With r2SCAN+SOC, we obtain for InPd3Ag3Sb (space group Imm2, #44) (remark: doubtful: it includes the strain energy of another functional's geometry) a mixing energy relative to Ag6InSb and Pd6InSb in the I4/mmm structure of -64.40 meV per atom.